Calculated properties

Crystal, Symmetry, System, Functional, Remark, Result
Si(110):H (1 H per top Si), -, "etch step (*Si)(*SiH)2SiH + CF2(g) → (*SiH)2SiH-CF2-*Si (CF2 inserting into the Si-Si back bond), 1.25 nm² cell", RPBE//r²SCAN+rVV10, not checked against measurements, E_ads of the reactant (negative if bound) 0.09 eV; ΔE (separated reactants → product) -0.28 eV
the gas-phase reaction TaCl4(OEt) → TaCl4(OH) + C2H4, -, -, transition-state theory on CCSD(T)//PBE0-D3(BJ), not checked against measurements, log10 of the HPL rate constant k∞ in s⁻¹ at 200 °C -8.3; log10 of the HPL rate constant k∞ in s⁻¹ at 300 °C -4.4; log10 of the HPL rate constant k∞ in s⁻¹ at 400 °C -1.6
reaction Rh(C2H4)(acac)* → Rh(acac)* + C2H4* on Rh(111), -, acac: acetylacetonate, harmonic transition-state theory on RPBE//rev-vdW-DF2, the saddle has no imaginary mode on a rigid slab, "log₁₀ of the forward rate constant k_f (s⁻¹) at 200 °C 12.1; log₁₀ of the forward rate constant k_f (s⁻¹) at 300 °C 12.3; log₁₀ of the forward rate constant k_f (s⁻¹) at 400 °C 12.5; log10 of the reverse rate constant in s⁻¹ at 300 °C, per site at unit coverages 10.3"
Si-site vacancy in a freestanding two-dimensional WSi2N4 monolayer, -, -, r²SCAN+rVV10, depends on the cell's size; not checked against measurements, formation energy when neutral (from diamond-structure Si) 9.39 eV
substitutional O2 on the S site in freestanding single-layer 1T-ZrS2, -, -, r²SCAN+rVV10, the same atoms are lower as another defect; such values missed their lab check, (2-/0) level relative to the valence band maximum 1.86 eV; (2-/0) level's depth below the conduction band minimum -0.32 eV; CTL (0/-2) w.r.t. vacuum -4.94 eV; (0/2+) level relative to the valence band maximum -0.28 eV; (0/2+) level's depth below the conduction band minimum 1.81 eV; CTL (+2/0) w.r.t. vacuum -7.08 eV
single Al atom adsorbed on Al(110), -, -, r²SCAN+rVV10, -, "distance to the closest Al atom at the transition state for the easiest surface hop 2.55 Å; elevation above the unadsorbed surface's outermost atom at the activated state of the easiest hop 1.45 Å; abs(μ_spin) on the adatom (Hirshfeld, easiest-hop saddle) 0.00 μ_B"
F_O in amorphous In-Ga-Zn-O (In:Ga:Zn = 1:2:1), -, "at an O site originally bonded to Ga at 1.84 Å, Ga at 1.93 Å, In at 2.10 Å, Zn at 2.30 Å", r2SCAN meta-GGA, a learned potential made the glass; not checked against measurements; one site in one model; in a larger cell the conduction band may take its electrons, (-/+) level's depth below the conduction band minimum -0.56 eV
cubic carbon, Fd-3m, "C vacancy (VC), in its lowest form at each charge", r2SCAN meta-GGA, the spin is unsure, "(0/+) level relative to the valence band maximum 0.35 eV; pressure coefficient of ε(+1/0) − E_V 0 meV/GPa; pressure coefficient of the (+1/0) transition level relative to the conduction band, as depth below the CBM 5 meV/GPa"
InGaZnO4 in a low-density amorphous state at 4.75 g/cm³, -, "O vacancy (charge +1; the missing O was bonded to 2 In and 1 Ga; nearest metals In at 1.8 Å, Ga at 2.0 Å, Zn at 3.0 Å, In at 3.1 Å and Ga at 3.4 Å)", HSE06 hybrid DFT, not checked against measurements; a learned potential made the glass, ΔE vs. the mean of the q+1 and q−1 charge states (state q never stable if ΔE > 0) 0.47 eV
gas-phase dissociation Zr(OMe)4(NH3) → Zr(OMe)4 + NH3, -, -, PBE0-D3(BJ)//ωB97X-D3(BJ), not checked against measurements, "bond strength (BDE, 0 K) 0.50 eV"
"clean NiSi(010) (Pnma setting, b the shortest axis)", -, "surface Si atom (bonded to 4 Ni and Si, and to Si of the adsorbate; 0.1 Å above the adsorbate-free surface's top heavy atom) beside reacted SiH2Cl2 (split into ClH2Si (on Ni and Si) and Cl (on Si)), coverage 0.89 per nm²", RPBE ΔSCF on r²SCAN+rVV10 geometries, "its lab check passed, but had no case like this; the thin slab distorts; the surface is metastable, as it has a lower form; other products may be lower", "Si 2p3/2 binding energy (referenced to the Fermi level, calibrated to one measured line) 99.26 eV; XPS chemical shift of Si 2p3/2 from the substrate component -0.42 eV"
the reaction CH3OH* → CH2OH* + H* on Ru(0001), -, -, rev-vdW-DF2, -, "C–H distance in the transition state, breaking bond 1.50 Å; ν‡ (magnitude of the imaginary frequency, fixed slab) 958 cm⁻¹; transition-state net Bader charge of the adsorbate -0.12 e; zero-point energy correction to the forward activation energy -0.17 eV"
N2H4/Ir(211), -, -, r²SCAN+rVV10//rev-vdW-DF2, the same calculation in rev-vdW-DF2 missed its lab check, energy of adsorption (negative = exothermic) -2.34 eV; energy of formation from NH3(g) and H2(g) -0.29 eV
beta-silicon nitride, -, "Ag interstitial defect (Ag(i)), net spin 1 μB at charge -2 and 0 μB at charge -3", DD-r²SCAN, one charge is never the lowest (negative U); such values missed their lab check, "reorganization energy in charge state -2, from the optimized geometry of charge state -3 0.82 eV; HR factor, q = -2, starting at the q = -3 geometry 12; energy of the effective phonon mode at charge -2, 1D configuration coordinate for the -2/-3 transition 59 meV; reorganization energy in charge state -3, from the optimized geometry of charge state -2 0.85 eV; HR factor, q = -3, starting at the q = -2 geometry 12; energy of the effective phonon mode at charge -3, 1D configuration coordinate for the -2/-3 transition 64 meV"
the reaction Ru(OH)* → RuO* + H* on Al-terminated RuAl(100), -, -, RPBE//rev-vdW-DF2, -, "forward barrier E_a,fwd, referenced to the adsorbed reactant 1.34 eV"
CH2CH(CH2)O* dissociation to CH2CH(CH)O* + H* at the (111) surface of molybdenum, -, -, optB88-vdW//rev-vdW-DF2, the same calculation in rev-vdW-DF2 missed its lab check, "forward barrier E_a,fwd, referenced to the adsorbed reactant 0.88 eV"
CaF2, Fm-3m, "interstitial F next to interstitial H, in its lowest form at each charge", r2SCAN meta-GGA, one charge would lose its carrier to a band; not checked against measurements, "(0/+) level relative to the valence band maximum -0.28 eV; pressure coefficient of ε(+1/0) − E_V -26 meV/GPa; pressure coefficient of the (+1/0) transition level relative to the conduction band, as depth below the CBM 93 meV/GPa"
"extra N atom at an interstitial site in an m-ZrO2(010) stack between TiN(001) electrodes, O-enriched by 5.5 per nm²", -, "0.7 Å from the electrode's outer plane at interface 1, 9.2×10¹³ per cm²", r2SCAN meta-GGA, one site in one model; includes a wider rearrangement of the stack; not checked against measurements, "defect formation energy, E_F set by the metal electrode, μ from the total energy of the N2 molecule 1.22 eV"
gaseous ZrF3, -, name: zirconium trifluoride, PBE0-D3(BJ)//ωB97X-D3(BJ), not checked against measurements, adiabatic ionization energy (AIE) 7.91 eV; EA (vertical) 0.88 eV; adiabatic electron affinity (AEA) 0.90 eV; vertical detachment energy of the anion 0.98 eV
tetragonal magnesium fluoride, -, Ga incorporated on the Mg sublattice (GaMg), DD-RSH-CAM, the host's gap may be too wide; this method missed its lab check, (-/+) level relative to the valence band maximum 10.58 eV; (-/+) level's depth below the conduction band minimum 3.62 eV
an isolated pair of neutral Fe and Au atoms, -, "lowest electronic state found, classical scattering by the repulsive part of the potential, Au striking Fe at rest, by laboratory energy", scalar-relativistic r²SCAN, not checked against measurements, S_n at 453 eV 681 eV Å²; S_n at 1358 eV 1300 eV Å²; S_n at 4527 eV 2490 eV Å²; S_n at 13581 eV 4170 eV Å²
the gas-phase abstraction TiI4 + SiH3 → TiI3 + SiH3I, -, -, ωB97M-V//ωB97X-D3(BJ), this method missed its lab check on transition metals' reaction enthalpies, 298 K reaction enthalpy -118.3 kJ/mol; molar Gibbs energy change on reaction at 100 °C and a pressure of 1 bar -128.3 kJ/mol; molar Gibbs energy change on reaction at 200 °C and a pressure of 1 bar -131.5 kJ/mol; molar Gibbs energy change on reaction at 300 °C and a pressure of 1 bar -134.7 kJ/mol; molar Gibbs energy change on reaction at 400 °C and a pressure of 1 bar -138.0 kJ/mol
trisilylamine adsorbed on amorphous SiO2 with 4.1 Si-CH3 per nm², -, "coverage 0.69 per nm², intact", r²SCAN+rVV10, "one small patch, and a learned potential made the glass", shortest non-bonded adsorbate Si to surface O distance 3.20 Å
a-In–Ga–Zn–O with cation ratio In:Ga:Zn = 2:1:1, -, "O atom (bonded to 1 In and 2 Ga; 3.93 Å from the defect) at an O vacancy holding one H (charge +1; as H on metal; the missing O was bonded to 3 In and 1 Zn; nearest metals In at 1.9 Å, In at 2.2 Å, In at 2.3 Å, Ga at 3.5 Å and Zn at 3.5 Å)", r2SCAN meta-GGA, such values missed their lab check; a learned potential made the glass; includes a lasting rearrangement of the glass, nuclear quadrupole coupling constant C_Q of ¹⁷O 5.69 MHz; asymmetry parameter of the nuclear quadrupole interaction 0.25